ZnAu2Ni in P4mm by r²SCAN -> mean Bader charge (Ni) 0.05 e, mean Bader charge (Au) -0.24 e, mean Bader charge (Zn) 0.43 e
SrMg3In2 in C2/m by r²SCAN -> mean Bader charge (Sr) 1.38 e, mean Bader charge (Mg) 1.23 e, mean Bader charge (In) -2.53 e
BiOAt in P4/nmm by r2SCAN+rVV10 -> mean Bader charge (Bi) 1.71 e, mean Bader charge (O) -1.24 e, mean Bader charge (At) -0.47 e
BaPd2Sb2 in I4/mmm by r2SCAN+rVV10 -> mean Bader charge (Ba) 1.30 e, mean Bader charge (Pd) -0.57 e, mean Bader charge (Sb) -0.08 e
PaSr2P3 in C2/m by r2SCAN+rVV10 -> mean Bader charge (Sr) 1.43 e, mean Bader charge (Pa) 2.02 e, mean Bader charge (P) -1.63 e
C6H6N4O4 in P-1 by r2SCAN+rVV10 -> mean Bader charge (C) 0.33 e, mean Bader charge (H) 0.37 e, mean Bader charge (O) -0.53 e, mean Bader charge (N) -0.51 e
Al3Cu2NiHf2Y in Amm2 by r²SCAN -> mean Bader charge (Y) 1.59 e, mean Bader charge (Hf) 1.44 e, mean Bader charge (Ni) -2.88 e, mean Bader charge (Cu) -2.07 e, mean Bader charge (Al) 0.85 e
AuCeBaSe2S in Cmcm by r2SCAN+rVV10 -> mean Bader charge (Ba) 1.47 e, mean Bader charge (Ce) 1.80 e, mean Bader charge (Au) -0.16 e, mean Bader charge (Se) -1.04 e, mean Bader charge (S) -1.03 e
ordered Sr0.5Ca0.5La7 in P4/mmm by r²SCAN -> mean Bader charge (Sr) 0.92 e, mean Bader charge (Ca) 1.04 e, mean Bader charge (La) -0.14 e
Zn6Gd2Ge3 in P-62m by r²SCAN -> mean Bader charge (Gd) 1.51 e, mean Bader charge (Zn) 0.02 e, mean Bader charge (Ge) -1.06 e
GaScGe in Cmcm by r²SCAN -> mean Bader charge (Sc) 1.46 e, mean Bader charge (Ga) -0.36 e, mean Bader charge (Ge) -1.10 e
Bi2PdRhSr2 in Ibam by r2SCAN+rVV10 -> mean Bader charge (Sr) 1.33 e, mean Bader charge (Rh) -0.67 e, mean Bader charge (Pd) -0.63 e, mean Bader charge (Bi) -0.68 e
GaRu5Zr2B2 in P4/mbm by r²SCAN -> mean Bader charge (Zr) 1.70 e, mean Bader charge (Ru) -0.59 e, mean Bader charge (Ga) 0.26 e, mean Bader charge (B) -0.36 e
Al2Fe15Zr2 in R-3m by r²SCAN -> mean Bader charge (Zr) 1.60 e, mean Bader charge (Fe) -0.36 e, mean Bader charge (Al) 1.08 e
SrReON2 in P1 by r²SCAN -> mean Bader charge (Sr) 1.59 e, mean Bader charge (Re) 2.40 e, mean Bader charge (O) -1.30 e, mean Bader charge (N) -1.34 e
Co2Ca3Si4O14 in C2/c by r2SCAN+U -> mean Bader charge (Ca) 1.66 e, mean Bader charge (Co) 1.69 e, mean Bader charge (Si) 3.31 e, mean Bader charge (O) -1.54 e